Calculated properties

rVV10 predicts that C8H6BrN (space group P-1) has a computed smallest direct gap of 3.329 eV.